At the HSE06 level, Ta2Se3 in P21/m (-1.2% biaxial strain in the (100) plane) shows a volume per atom of 19.6 Å³/atom. At the GGA-PBEsol level, monoclinic CsRbLi₂SnSe₄ in P2 shows a theoretical E_g (direct) of 1.791 eV.